Calculated properties

[r2SCAN+rVV10] orthorhombic WCrO4 (Cmmm, #65), antimony at the tungsten position (SbW), 1 of 4 replaced (remark: not the ground state): maximum site-projected spin moment = 2.581 Bohr magnetons
[TM] trigonal LiSrCuF6 (P312, #149): maximum site-projected spin moment = 1.146 Bohr magnetons